Calculated properties

SiO2 (amorphous, dried, strained and exposed Si, free OH: 1.4/nm²), C atom (in C3H6O; bonded to 3 H and C; 0.2 Å above the adsorbate-free surface's top heavy atom) of reacted acetone (inserted into a surface Si-O bond), coverage 0.69 per nm² | r²SCAN+rVV10 (remark: one small patch, and a learned potential made the glass; the surface is metastable, as it has a lower form; other products may be lower) | r(C-H) 1.09 Å | r(C-C) 1.51 Å